Simulation summary

| compound | symmetry | case | theory | remark | result |
|---|---|---|---|---|---|
| Sc2TlP | R-3m | - | Boltzmann equation in r2SCAN | without scattering by electrons; metallic, and in good metals electrons carry most of the heat; the lattice part leaves out scattering by electrons, so may be too high | max-to-min anisotropy ratio of the phonon thermal conductivity at 300 K from r²SCAN BTE calculations 1.23; 300 K lattice thermal conductivity (LTC) in the lowest-κ direction from r2SCAN Boltzmann transport calculations 3.75 W/(m·K); avg. lattice thermal conductivity (LTC) at 300 K with the r2SCAN meta-GGA 4.04 W/(m·K) |
| PbSi3O8 | P3221 | - | DD-RSH-CAM with spin-orbit coupling | - | calculated band-gap energy 6.26 eV |
| orthorhombic MoBi2O6 | - | gap: G0W0 | r2SCAN with the gap of G₀W₀@r2SCAN, with independent particles | - | largest principal refractive index in the long-wavelength limit 2.37; single-oscillator energy E0 7.3 eV |
| eta2-AlCu | - | - | r²SCAN | - | bulk elastic modulus 127 GPa |